* amorphous InGaZnO4, Zn atom (bonded to 5 O; to 6 O without the defect; 2.43 Å from the defect) at an O vacancy (charge +2; the missing O was bonded to 2 In, 1 Ga and 1 Zn; nearest metals In at 2.3 Å, Zn at 2.4 Å, In at 2.5 Å, Ga at 2.8 Å and Zn at 3.3 Å): LAK on r2SCAN geometries (remark: such values missed their lab check; a learned potential made the glass) quadrupole coupling C_Q of ⁶⁷Zn 16.9 MHz
* a-InGaZnO (In:Ga:Zn = 1:1:2), Zn atom (bonded to 4 O; 3.40 Å from the defect) at interstitial H (charge +1; as a hydroxyl; nearest metals Zn at 2.5 Å, Zn at 2.6 Å, In at 2.8 Å, Zn at 2.8 Å and Zn at 2.9 Å): HSE06 on r2SCAN geometries (remark: such values missed their lab check; a learned potential made the glass) quadrupole coupling C_Q of ⁶⁷Zn -17.4 MHz
* a-InGaZnO (In:Ga:Zn = 1:1:4), Zn atom (bonded to 4 O at 1.96 to 2.07 Å), defect-free, melt-quenched sample 3: LAK on r2SCAN geometries (remark: such values missed their lab check; a learned potential made the glass) quadrupole coupling C_Q of ⁶⁷Zn 13.7 MHz
* a-InGaZnO (In:Ga:Zn = 3:1:2), Zn atom (bonded to 4 O at 1.94 to 2.06 Å), defect-free, melt-quenched sample 3: HSE06 on r2SCAN geometries (remark: such values missed their lab check; a learned potential made the glass) quadrupole coupling C_Q of ⁶⁷Zn 33.2 MHz
* a-InGaZnO (In:Ga:Zn = 2:1:2), Zn atom (bonded to 4 O at 1.91 to 2.01 Å), defect-free, melt-quenched sample 2: LAK on r2SCAN geometries (remark: such values missed their lab check; a learned potential made the glass) quadrupole coupling C_Q of ⁶⁷Zn 22.2 MHz
* In-Zn-O in the amorphous phase (In:Zn at. ratio 1:3), Zn atom (bonded to 5 O; 2.54 Å from the defect) at an O vacancy holding two H (charge +2; as one H on metal and a hydroxyl; the missing O was bonded to 1 In and 3 Zn; nearest metals Zn at 2.0 Å, Zn at 2.3 Å, Zn at 2.4 Å, In at 2.4 Å and Zn at 3.2 Å): DFT (r2SCAN) (remark: such values missed their lab check; a learned potential made the glass) quadrupole coupling C_Q of ⁶⁷Zn 9.8 MHz, field-gradient asymmetry η 0.52
* amorphous In-Ga-Zn oxide (In:Ga:Zn = 4:2:3), Zn atom (bonded to 5 O; 3.13 Å from the defect) at interstitial H (charge +1; as a hydroxyl; nearest metals Ga at 2.5 Å, In at 2.5 Å, In at 2.6 Å, Ga at 2.7 Å and In at 2.8 Å): DFT (r2SCAN) (remark: such values missed their lab check; a learned potential made the glass) quadrupole coupling C_Q of ⁶⁷Zn -18.2 MHz, field-gradient asymmetry η 0.60
* a-InGaZnO (In:Ga:Zn = 1:3:6), Zn atom (bonded to 4 O; 3.77 Å from the defect) at an O vacancy holding one H (charge -1; as H on metal; the missing O was bonded to 1 In, 2 Ga and 1 Zn; nearest metals Ga at 1.7 Å, Ga at 1.7 Å, Zn at 1.9 Å, In at 2.6 Å and Ga at 3.2 Å): HSE06 on r2SCAN geometries (remark: such values missed their lab check; a learned potential made the glass; metals trap two of the electrons, and in HSE06 such forms are almost never as stable as charge +1) quadrupole coupling C_Q of ⁶⁷Zn 20.2 MHz
* a-InGaZnO (In:Ga:Zn = 5:1:3), Zn atom (bonded to 4 O; 3.71 Å from the defect) at an O vacancy holding one H (charge +1; as H on metal; the missing O was bonded to 3 In and 1 Zn; nearest metals Zn at 1.8 Å, In at 2.2 Å, In at 2.3 Å, In at 2.5 Å and In at 3.6 Å): HSE06 on r2SCAN geometries (remark: such values missed their lab check; a learned potential made the glass) quadrupole coupling C_Q of ⁶⁷Zn 18.5 MHz
* a-InGaZnO (In:Ga:Zn = 5:1:6), Zn atom (bonded to 5 O at 1.96 to 2.17 Å), defect-free, melt-quenched sample 3: DFT (r2SCAN) (remark: such values missed their lab check; a learned potential made the glass; the sign means little, as η is near 1) quadrupole coupling C_Q of ⁶⁷Zn -25.5 MHz, field-gradient asymmetry η 0.94
* a-InGaZnO (In:Ga:Zn = 2:1:1), Zn atom (bonded to 5 O; 3.49 Å from the defect) at interstitial H (charge -1; as H on metal; nearest metals Zn at 1.7 Å, In at 1.9 Å, In at 2.6 Å, Zn at 2.7 Å and In at 3.0 Å): DFT (r2SCAN) (remark: such values missed their lab check; a learned potential made the glass; usually not the lowest form at this charge) quadrupole coupling C_Q of ⁶⁷Zn -19.8 MHz, field-gradient asymmetry η 0.80